First-principles data

Within PBE, Mo4CrB14 (R-3m, no. 166) is found to have a maximum local magnetic moment of 1.65 μ_B, a μ0M of 0.00 T, an absolute spin polarisation at the Fermi level of 0.0 % and a FM stabilisation energy against the most favourable competing order of -2 meV per magnetic atom.

K2Lu2MnO5 (R3m, no. 160) was studied in r2SCAN, where its maximum local magnetic moment equals 3.92 μ_B, its μ0M equals 0.00 T and its FM stabilisation energy against the most favourable competing order equals -182 meV per magnetic atom.

LiPdIrF6 (P-31c, no. 163) was studied in r2SCAN, where its maximum local magnetic moment equals 1.35 μ_B, its μ0M equals 0.00 T and its FM stabilisation energy against the most favourable competing order equals -19 meV per magnetic atom.

Within r2SCAN, ZrMn4As2 (P4_2/mnm, no. 136) is found to have a maximum local magnetic moment of 3.04 μ_B, a μ0M of 0.00 T, an absolute spin polarisation at the Fermi level of 0.0 % and a FM stabilisation energy against the most favourable competing order of -114 meV per magnetic atom.